{"formula": "trigonal ordered Ta0.5Nb0.5S2", "sg": "P-3m1", "case": "-1.2% uniaxial strain along [1-100]", "xc": "PBE+D3(BJ)", "mean atomic volume [A^3/atom]": 18.2}
{"formula": "rhombohedral LiNO3", "sg": "R-3c", "case": "+2.25% uniaxial strain along [11-20], other dimensions held", "xc": "GGA-PBEsol", "frequency of the lowest Γ-point optical mode (negative values denote imaginary frequencies) [cm-1]": 122.0, "one-third of the trace of the high-frequency dielectric tensor": 2.683, "directionally averaged long-wavelength refractive index": 1.638, "measured": "unstrained LiNO3 (R-3c): refractive index 1.435 (at 589 nm, along c)"}
{"formula": "Sr2TiPbO6", "sg": "Amm2", "case": "at 3 GPa", "xc": "HSEsol", "calculated electronic band gap [eV]": 2.13}
{"formula": "hexagonal Ge", "sg": "P63/mmc", "xc": "GGA-PBEsol", "remark": "doubtful", "⟨v_F⟩ [10⁵ m/s]": 12.60}
{"formula": "hexagonal ZrNiCu", "sg": "P-62m", "case": "+0.75% uniaxial strain along [1-100]", "xc": "GGA-PBE", "mean atomic volume [A^3/atom]": 15.1}
{"formula": "monoclinic NaAgGeS3", "sg": "P21", "xc": "PET-MAD-S 1.6 (machine-learned potential)", "mean atomic volume [A^3/atom]": 23.7}
{"formula": "Ta3Ge5", "sg": "Pmmm", "xc": "GGA-PBE", "mean atomic volume [A^3/atom]": 17.1}
{"formula": "rhombohedral ordered In0.5Ga0.5N", "sg": "R3m", "xc": "GFN1-xTB (tight binding)", "remark": "without LO-TO splitting", "ω_max(Γ) [cm-1]": 465}
{"formula": "Cu", "sg": "Fm-3m", "xc": "r²SCAN", "ρ [g/cm3]": 9.127, "average nearest-neighbor distance [Å]": 2.538, "cell length a [Å]": 3.589, "average nearest-neighbor distance at the 12-coordinate Cu site [Å]": 2.538, "measured": "density 8.933 g/cm³ (polycrystal, drawn wire), a = 3.615 Å (fcc)"}
{"formula": "hexagonal TiWN2", "sg": "P-6m2", "xc": "r²SCAN", "near-Fermi-level density of states (DOS, window half-width ≈ 0.2 eV) [states/eV per atom]": 0.160, "⟨v_F⟩ [10⁵ m/s]": 2.592}
{"formula": "CrNb2CN2", "sg": "Immm", "case": "+2.4% biaxial strain in the (001) plane", "xc": "GGA-PBEsol", "near-Fermi-level density of states (DOS, window half-width ≈ 0.2 eV) [states/eV per atom]": 0.531, "spin polarisation of the electronic states near the Fermi level [%]": 15.59, "highest spin magnetic moment among all atomic sites [Bohr magnetons]": 1.905, "energy relative to the unstrained structure [meV atom⁻¹]": 20.48, "mean in-plane stress σ_∥ (positive = tensile) [GPa]": 13.24}
{"formula": "AlB3As4", "sg": "P-43m", "case": "-1.5% biaxial strain in the (001) plane", "xc": "GGA-PBEsol", "electron effective mass [m0]": 0.31}
{"formula": "tetragonal Pb2TiSnO6", "sg": "P4/mmm", "xc": "GGA-PBEsol", "calculated electronic band gap [eV]": 1.82}
{"formula": "PtPdNiSi", "sg": "Pmc21", "xc": "PET-OMat-S (machine-learned potential)", "mean atomic volume [A^3/atom]": 14.0}
{"formula": "hexagonal TaCrCo2B2", "sg": "P-62m", "xc": "GGA-PBE", "highest spin magnetic moment among all atomic sites [Bohr magnetons]": 0.960}
{"formula": "trigonal ordered HgS0.5Se0.5", "sg": "P3m1", "xc": "PET-OMat-S (machine-learned potential)", "frequency of the lowest Γ-point optical mode (negative values denote imaginary frequencies) [cm-1]": 23.66}
{"formula": "Ge3N4", "sg": "I-43d", "xc": "PBE0@PBE", "calculated electronic band gap [eV]": 4.07}
{"formula": "rhombohedral Fe5Co4Ni", "sg": "R-3m", "case": "+1.5% biaxial strain in the (0001) plane", "xc": "GGA-PBEsol", "remark": "doubtful: the average over energy may be far from the value at the Fermi level itself, and can even change the other way", "near-Fermi-level density of states (DOS, window half-width ≈ 0.2 eV) [states/eV per atom]": 1.021, "spin polarisation of the electronic states near the Fermi level [%]": -70.87}
{"formula": "tetragonal CuScF2Cl2", "sg": "P4mm", "xc": "PBE+D3(BJ)", "remark": "doubtful", "mean atomic volume [A^3/atom]": 16.6}
{"formula": "monoclinic TaHf3Si3Ge", "sg": "Pm", "xc": "GGA-PBEsol", "remark": "doubtful: the cells may differ in a second way, such as a distortion that only some of them made, so their differences needn't come from the stated change", "heat of formation [eV/atom]": -0.73}
{"formula": "Ge2SeTe", "case": "sheet, +2% biaxial strain in its plane", "xc": "HSE06@PBE", "E_vac − E_VBM [eV]": 4.63}
{"formula": "orthorhombic TiW2VSi4", "sg": "Pmm2", "xc": "rVV10", "near-Fermi-level density of states (DOS, window half-width ≈ 0.2 eV) [states/eV per atom]": 0.557}
{"formula": "cubic MgMn2Se4", "sg": "Fd-3m", "case": "spins ferromagnetic", "xc": "r²SCAN", "highest spin magnetic moment among all atomic sites [Bohr magnetons]": 3.792}
{"formula": "cubic PbVO3", "sg": "Pm-3m", "xc": "HSE06", "net magnetic moment μ [Bohr magnetons per atom]": 0.20}